DFT results

Formula; Symmetry; System; Theory; Cutoff MFP giving half of the total lattice thermal conductivity at 300 K by the BTE with a machine-learned force field [nm]
ScGeAsS₂; Pmn2₁, no. 31; temperature: 300; Boltzmann equation in PET-OMAD (on a structure that the potential relaxed and DFT didn't); 33.5